Calculated properties

* CrIr7 (Fm-3m, No. 225): DFT-LDA V/N 13.5 Å³/atom